With GGA-PBEsol, we obtain for randomly placed Nb atoms on Al sites in NiAl (space group Pm-3m) (6.1 per 100 lattice sites, or 12% of the Al sites, begun with parallel moments) a density ρ of 6.43 g/cc and a relative volume difference from the pristine crystal with the same number of sites (uncertain by 0.5 percentage points or more) of 3.8 %. Calculations on monoclinic (P21/c) ZrO2 with Ba on 3.12% of the cation sites and Mo on 3.12% of the cation sites (stress-free, one quasi-random Zr30BaMoO64 cell) with r2SCAN+rVV10 yield a density ρ of 5.885 g/cc and an effective frequency of the polar phonons of 332 cm⁻¹. With GGA-PBEsol, we obtain for disorder due to antisite defects in cubic cobalt disilicide (CoSi₂) (space group #225) (LRO parameter η = 0.50 (η = 1 perfectly ordered, η = 0 random), spins initialized parallel) (remark: the lattice partly rebuilt itself on relaxing; a cell changed shape, which a film might not allow; not fully relaxed) a density ρ of 4.86 g/cc and a relative volume difference from the pristine crystal with the same number of sites (uncertain by 0.5 percentage points or more) of 4.8 %. With GGA-PBEsol, we obtain for Rh randomly substituted for Ru in hexagonal ruthenium (Ru) (space group #194) (concentration of 25.0 per 100 host sites) a density ρ of 12.7 g/cc and a relative volume difference from the pristine crystal with the same number of sites (uncertain by 0.5 percentage points or more) of 0.3 %. With GGA-PBEsol, we obtain for N atoms randomly occupying interstitial sites in cubic IrAl (space group #221) (defect-to-lattice-site ratio 11.8:100, DFT site search used to set the initial position) (remark: the interstitials may not be on their most stable site; many interstitials left their starting site; not fully relaxed) a density ρ of 12.7 g/cc and a relative volume difference from the pristine crystal with the same number of sites (uncertain by 0.5 percentage points or more) of 8.5 %. Calculations on disorder due to antisite defects in cubic trinickel aluminide (Ni₃Al) (space group #221) (LRO parameter η = 0.90 (η = 1 perfectly ordered, η = 0 random), spins initialized parallel) with GGA-PBEsol yield a density ρ of 7.73 g/cc and a relative volume difference from the pristine crystal with the same number of sites (uncertain by 0.5 percentage points or more) of 0.4 %. With r2SCAN+rVV10, we obtain for monoclinic (P21/c) HfO2 with Mg on 3.12% of the cation sites and Ta on 6.25% of the cation sites (stress-free, one quasi-random Hf29Ta2MgO64 cell) a density ρ of 10.045 g/cc and an effective frequency of the polar phonons of 343 cm⁻¹. Calculations on Br randomly substituted for Rh in cubic rhodium metal (Rh) (space group #225) (concentration of 5.8 per 100 host sites) with GGA-PBEsol yield a density ρ of 12.3 g/cc and a relative volume difference from the pristine crystal with the same number of sites (uncertain by 0.5 percentage points or more) of 2.3 %. With GGA-PBEsol, we obtain for C atoms randomly occupying interstitial sites in cubic cobalt aluminide (CoAl) (space group #221) (6.1 per 100 host sites, ferromagnetic initial configuration) (remark: not fully relaxed) a density ρ of 6.09 g/cc and a relative volume difference from the pristine crystal with the same number of sites (uncertain by 0.5 percentage points or more) of 6.2 %. Calculations on La/H co-substituted tetragonal ZrO₂ of space group P42/nmc, with La on 3.12% of cation sites and H on 1.56% of anion sites (fully relaxed Zr₃₁LaO₆₃H supercell, one special quasi-random structure) with r2SCAN+rVV10 yield a density ρ of 6.081 g/cc and an effective frequency of the polar phonons of 191 cm⁻¹. With GGA-PBEsol, we obtain for Ti randomly substituted for Cu in cubic copper (Cu) (space group #225) (concentration of 5.8 per 100 host sites) a density ρ of 8.97 g/cc and a relative volume difference from the pristine crystal with the same number of sites (uncertain by 0.5 percentage points or more) of 2.9 %. With GGA-PBEsol, we obtain for F randomly substituted for Al in cubic aluminum (Al) (space group #225) (concentration of 5.8 per 100 host sites) (remark: many defects may have changed form on relaxing) a density ρ of 2.69 g/cc and a relative volume difference from the pristine crystal with the same number of sites (uncertain by 0.5 percentage points or more) of 0.9 %. With GGA-PBEsol, we obtain for randomly placed Al vacancies in Ti3Al (space group P63/mmc) (6.2 per 100 lattice sites, or 25% of the Al sites) (remark: the lattice partly rebuilt itself on relaxing; a cell changed shape, which a film might not allow; not fully relaxed) a density ρ of 4.36 g/cc and a relative volume difference from the pristine crystal with the same number of sites (uncertain by 0.5 percentage points or more) of -3.5 %.